According to DFT-HSE06, InAl2As2Sb (space group No. 44) (-2% uniaxial strain along [001]) has a computed smallest direct gap of 1.150 eV. At the HSE06@PBE level, Sr3Pb3Nb4S16 (space group No. 12) (on the lattice of Ba3Pb3Nb4S16) shows a computed smallest direct gap of 2.704 eV. At the HSEsol level, BiScO3 (space group R3m) (at 5 GPa) shows a computed smallest direct gap of 4.574 eV. At the PBEsol+U level, HfTiO4 (space group P-4m2) shows a computed smallest direct gap of 2.791 eV.